Calculated properties

## Zn2GeSiN4 [I-4]
PET-OMat-S (machine-learned potential) results
G_Hill: 106.5 GPa
modulus of elasticity (Hill average): 265.3 GPa
elastic stiffness coefficient c11: 267.4 GPa
elastic stiffness coefficient c12: 121.7 GPa
elastic stiffness coefficient c13: 134.1 GPa
elastic stiffness coefficient c33: 253.6 GPa

## ordered ScSb0.5As0.5 [P4/mmm]
PET-OMAD-S (machine-learned potential) results
G_Hill: 42.26 GPa
modulus of elasticity (Hill average): 106.9 GPa
frequency of the highest optical mode at Γ in the computed cell: 268.1 cm-1
enthalpy of mixing ΔH_mix from the Fm-3m end members ScSb and ScAs: 61.38 meV atom⁻¹
Poisson's ratio from the Hill-averaged bulk and shear moduli: 0.265
polycrystalline longitudinal elastic wave velocity vl: 4.965 km/s

## ordered Sc0.5In0.5N [C2/m]
MACE-MPA-0 (machine-learned potential) results
G_Hill: 104.6 GPa
modulus of elasticity (Hill average): 260.9 GPa
Poisson's ratio from the Hill-averaged bulk and shear moduli: 0.247
polycrystalline longitudinal elastic wave velocity vl: 6.983 km/s
speed of sound (shear waves, polycrystal): 4.047 km/s
Debye temperature from elastic wave velocities: 580.8 K

## MoHfN2 [Pnnm]
PET-MAD-S 1.6 (machine-learned potential) results
G_Hill: 171.6 GPa
modulus of elasticity (Hill average): 432.5 GPa
Poisson's ratio from the Hill-averaged bulk and shear moduli: 0.260
polycrystalline longitudinal elastic wave velocity vl: 6.813 km/s
speed of sound (shear waves, polycrystal): 3.878 km/s
Debye temperature from elastic wave velocities: 577.0 K

## TlAg2PBr6 [R-3]
MACE-MPA-0 (machine-learned potential) results
G_Hill: 4.82 GPa
modulus of elasticity (Hill average): 12.84 GPa
elastic stiffness coefficient c11: 28.22 GPa
elastic stiffness coefficient c12: 14.23 GPa
elastic stiffness coefficient c13: 7.23 GPa
elastic stiffness coefficient c33: 13.05 GPa

## ZnCdMg2Te2Se2 [Pmm2]
PET-MAD-S 1.6 (machine-learned potential) results
G_Hill: 18.20 GPa
modulus of elasticity (Hill average): 47.93 GPa
frequency of the highest optical mode at Γ in the computed cell: 279.9 cm-1
enthalpy of mixing ΔH_mix from the Pmm2 end members Mg2CdZnTe4 and Mg2CdZnSe4: 20.49 meV atom⁻¹
Poisson's ratio from the Hill-averaged bulk and shear moduli: 0.317
polycrystalline longitudinal elastic wave velocity vl: 3.861 km/s

## Ni6Zr2HfSc3 [C2/m]
GGA-PBEsol results
G_Hill: 41.18 GPa
modulus of elasticity (Hill average): 112.3 GPa
Poisson's ratio from the Hill-averaged bulk and shear moduli: 0.364
polycrystalline longitudinal elastic wave velocity vl: 5.045 km/s
speed of sound (shear waves, polycrystal): 2.333 km/s
Debye temperature from elastic wave velocities: 313.8 K

## AlNiSb [F-43m]
PET-OMat-S (machine-learned potential) results
G_Hill: 35.49 GPa
modulus of elasticity (Hill average): 95.01 GPa
elastic stiffness coefficient c11: 152.1 GPa
elastic stiffness coefficient c12: 71.20 GPa
elastic stiffness coefficient c44: 32.52 GPa
Poisson's ratio from the Hill-averaged bulk and shear moduli: 0.339